Calculated properties

compound, space group, system, method, remark, result
Sr₆FeCoC₈, "P1̄, no. 2", -, PET-OMat-S (machine-learned potential), -, lowest optical phonon frequency at Γ (imaginary shown as negative) 45.46 cm-1
Ba3Au2Zn2P4, P-3m1, at 2 GPa, DFT-HSE06, -, DOS within ~0.4 eV of EF 0.094 states/eV per atom
Ag3InP2O8, C2/m, -1.5% biaxial strain in the (001) plane, AK13, -, directionally averaged hole effective mass (harmonic mean) 3.272 m_e
MnFePd2, I4/mmm, -, DFT-PBEsol, not the ground state; doubtful: it relaxed to a cell whose proportions differ from the given one's by over 8%, V/N 14 Å3/atom
KVSe2, P63/mmc, on the lattice of KNbSe2, DFT-PBEsol, -, elastic stiffness coefficient c33 107.4 GPa; elastic stiffness coefficient c44 30.08 GPa; Poisson's ratio from the Hill-averaged bulk and shear moduli 0.203; isotropic aggregate VP 4.382 km/s; transverse acoustic velocity vT in polycrystalline form 2.676 km/s; ΘD (elastic) 313.0 K
Al₃B₃P₄As₂, "P3m1, no. 156", -, TASK, -, electron effective mass 0.43 m_e
Cu₂SiS₄, "I4̄2m, no. 121", -, PBEsol+DMFT, -, largest long-lived d-shell local moment in the paramagnetic state 0.041 μB; largest instantaneous d-shell magnetic moment 0.506 μB; effective mass enhancement 1.027
Mg₃LuTi₂N₃O₃, "C2/m, no. 12", -, SevenNet-0 (machine-learned potential), without LO-TO splitting, highest Γ-point phonon frequency 567 cm-1